1. monoclinic Al1 O7 V1 Y2 (#8): DFT (PBEsol) formation energy from the elements -3.17 eV atom⁻¹